Calculated properties

At the DFT (r2SCAN) level, an O atom (bonded to 1 In and 3 Ga; 3.59 Å from the defect) at an O vacancy (charge +2; the missing O was bonded to 2 In and 2 Ga; nearest metals Ga at 1.7 Å, Ga at 2.2 Å, In at 2.5 Å, In at 2.9 Å and Ga at 3.1 Å) in amorphous ternary oxide containing indium and gallium in a mole ratio of 1 to 5 (remark: not checked against measurements; a learned potential made the glass; includes a lasting rearrangement of the glass; without the cell's charged background, about 0.2 eV higher per unit of positive charge; with the core hole its sign may differ) shows an initial-state contribution to the O 1s binding energy shift from the average over O atoms in the defect-free film of 0.64 eV and an initial-state O 1s core-level binding energy shift relative to the same atom in the defect-free structure of -0.16 eV.
According to DFT (r2SCAN), an O atom (bonded to 3 Ga; 2.65 Å from the defect) at an O vacancy holding one H (charge -1; as H on metal; the missing O was bonded to 3 Ga; nearest metals Ga at 1.9 Å, Ga at 1.9 Å, Ga at 2.0 Å, Ga at 2.6 Å and Ga at 3.2 Å) in glassy Ga2O3 (remark: not checked against measurements; a learned potential made the glass; metals trap two of the electrons; without the cell's charged background, about 0.2 eV higher per unit of positive charge; with the core hole its sign may differ) has an initial-state contribution to the O 1s binding energy shift from the average over O atoms in the defect-free film of 0.40 eV and an initial-state O 1s core-level binding energy shift relative to the same atom in the defect-free structure of -0.28 eV.
According to DFT (r2SCAN), an O atom (bonded to 2 Ga and 1 Zn; 3.78 Å from the defect) at interstitial H (charge -1; as a hydroxyl; nearest metals Ga at 2.5 Å, Ga at 2.5 Å, Ga at 2.5 Å, Zn at 2.6 Å and Ga at 3.2 Å) in amorphous ternary oxide containing gallium and zinc in a mole ratio of 5 to 1 (remark: not checked against measurements; a learned potential made the glass; metals trap two of the electrons; without the cell's charged background, about 0.2 eV higher per unit of positive charge; with the core hole its sign may differ) has an initial-state contribution to the O 1s binding energy shift from the average over O atoms in the defect-free film of -0.38 eV and an initial-state O 1s core-level binding energy shift relative to the same atom in the defect-free structure of -0.08 eV.
At the DFT (r2SCAN) level, an O atom (bonded to 4 In; 3.26 Å from the defect) at interstitial H (charge -1; as a hydroxyl; nearest metals Ga at 2.6 Å, Ga at 2.6 Å, In at 2.6 Å, Ga at 2.6 Å and In at 2.7 Å) in amorphous mixed oxide of indium, gallium and zinc in the atomic proportions 3:2:1 (remark: not checked against measurements; a learned potential made the glass; it may ionize in a larger cell; metals trap two of the electrons, and in HSE06 such forms are almost never as stable as charge +1; without the cell's charged background, about 0.2 eV higher per unit of positive charge; with the core hole its sign may differ) shows an initial-state contribution to the O 1s binding energy shift from the average over O atoms in the defect-free film of 0.07 eV and an initial-state O 1s core-level binding energy shift relative to the same atom in the defect-free structure of 0.06 eV.
According to DFT (r2SCAN), an O atom (bonded to 2 In, 1 Ga and 1 Zn; 3.26 Å from the defect) at an O vacancy holding one H (charge +1; as H on metal; the missing O was bonded to 3 In and 1 Ga; nearest metals In at 2.3 Å, In at 2.4 Å, Ga at 2.4 Å, In at 2.5 Å and Ga at 2.8 Å) in amorphous mixed oxide of indium, gallium and zinc in the atomic proportions 2:3:1 (remark: not checked against measurements; a learned potential made the glass; without the cell's charged background, about 0.2 eV higher per unit of positive charge; with the core hole its sign may differ) has an initial-state contribution to the O 1s binding energy shift from the average over O atoms in the defect-free film of 0.15 eV and an initial-state O 1s core-level binding energy shift relative to the same atom in the defect-free structure of -0.02 eV.
According to DFT (r2SCAN), an O atom (bonded to 2 In and 1 Ga; 3.28 Å from the defect) at an O vacancy holding two H (charge 0; as two H on metals; the missing O was bonded to 2 In and 1 Ga; nearest metals Ga at 1.9 Å, In at 2.0 Å, In at 2.1 Å, In at 3.4 Å and In at 3.8 Å) in amorphous ternary oxide containing indium and gallium in a mole ratio of 2 to 1 (remark: not checked against measurements; a learned potential made the glass; the structure isn't a minimum in HSE06; includes a lasting rearrangement of the glass; with the core hole its sign may differ) has an initial-state contribution to the O 1s binding energy shift from the average over O atoms in the defect-free film of 0.04 eV and an initial-state O 1s core-level binding energy shift relative to the same atom in the defect-free structure of 0.08 eV.
According to DFT (r2SCAN), an O atom (bonded to 2 Ga and 1 Zn; to 2 Ga and 2 Zn without the defect; 3.23 Å from the defect) at an O vacancy (charge +2; the missing O was bonded to 2 Ga and 2 Zn; nearest metals Zn at 2.1 Å, Ga at 2.5 Å, Zn at 2.5 Å, Ga at 3.3 Å and Ga at 3.3 Å) in amorphous mixed oxide of indium, gallium and zinc in the atomic proportions 1:3:6 (remark: not checked against measurements; a learned potential made the glass; includes a lasting rearrangement of the glass; without the cell's charged background, about 0.2 eV higher per unit of positive charge; with the core hole its sign may differ) has an initial-state contribution to the O 1s binding energy shift from the average over O atoms in the defect-free film of 0.35 eV and an initial-state O 1s core-level binding energy shift relative to the same atom in the defect-free structure of -0.70 eV.
According to DFT (r2SCAN), an O atom (neighbours Ga at 1.84 Å (which has 3 O), Zn at 1.86 Å (3 O), Zn at 1.93 Å (4 O); 2.34 Å from the defect) at an O vacancy (charge 0; the missing O was bonded to 2 Ga and 1 Zn; nearest metals Ga at 1.5 Å, Ga at 1.6 Å, Zn at 2.4 Å, Zn at 3.1 Å and Ga at 3.2 Å) in amorphous ternary oxide containing gallium and zinc in a mole ratio of 2 to 1 (remark: not checked against measurements; a learned potential made the glass; with the core hole its sign may differ) has an initial-state contribution to the O 1s binding energy shift from the average over O atoms in the defect-free film of -0.32 eV and an initial-state O 1s core-level binding energy shift relative to the same atom in the defect-free structure of 0.49 eV.
According to DFT (r2SCAN), an O atom (bonded to 2 Ga and 1 Zn; 2.48 Å from the defect) at interstitial H (charge -1; as H on metal; nearest metals Ga at 1.5 Å, Zn at 2.1 Å, Ga at 2.7 Å, Zn at 2.9 Å and Ga at 3.1 Å) in amorphous Ga-Zn oxide (Ga:Zn = 1:1) (remark: not checked against measurements; a learned potential made the glass; usually not the lowest form at this charge; includes a lasting rearrangement of the glass; without the cell's charged background, about 0.2 eV higher per unit of positive charge; with the core hole its sign may differ) has an initial-state contribution to the O 1s binding energy shift from the average over O atoms in the defect-free film of -0.33 eV and an initial-state O 1s core-level binding energy shift relative to the same atom in the defect-free structure of -0.15 eV.
According to DFT (r2SCAN), an O atom (bonded to 2 In, 1 Ga and 1 Zn; to 1 In, 1 Ga and 1 Zn without the defect; 3.30 Å from the defect) at an O vacancy (charge +2; the missing O was bonded to 1 In and 2 Ga; nearest metals Ga at 1.8 Å, In at 2.4 Å, Ga at 2.7 Å, Ga at 3.2 Å and In at 3.6 Å) in amorphous mixed oxide of indium, gallium and zinc in the atomic proportions 1:1:2 (remark: not checked against measurements; a learned potential made the glass; without the cell's charged background, about 0.2 eV higher per unit of positive charge; with the core hole its sign may differ) has an initial-state contribution to the O 1s binding energy shift from the average over O atoms in the defect-free film of 0.25 eV and an initial-state O 1s core-level binding energy shift relative to the same atom in the defect-free structure of 0.35 eV.
According to DFT (r2SCAN), an O atom (bonded to 1 In and 3 Zn; 2.91 Å from the defect) at an O vacancy holding one H (charge +1; as H on metal; the missing O was bonded to 3 In and 1 Zn; nearest metals In at 2.0 Å, Zn at 2.3 Å, In at 2.4 Å, In at 2.5 Å and Zn at 2.8 Å) in amorphous mixed oxide of indium, gallium and zinc in the atomic proportions 2:1:3 (remark: not checked against measurements; a learned potential made the glass; without the cell's charged background, about 0.2 eV higher per unit of positive charge; with the core hole its sign may differ) has an initial-state contribution to the O 1s binding energy shift from the average over O atoms in the defect-free film of -0.26 eV and an initial-state O 1s core-level binding energy shift relative to the same atom in the defect-free structure of 0.25 eV.
At the DFT (r2SCAN) level, an O atom (neighbours Ga at 2.00 Å (which has 6 O), Zn at 2.02 Å (4 O), In at 2.19 Å (6 O), In at 2.19 Å (5 O)) in amorphous mixed oxide of indium, gallium and zinc in the atomic proportions 1:2:1 (pristine structure from quench run 8) (remark: not checked against measurements; a learned potential made the glass) shows an initial-state contribution to the O 1s binding energy shift from the average over O atoms in the defect-free film of -0.06 eV.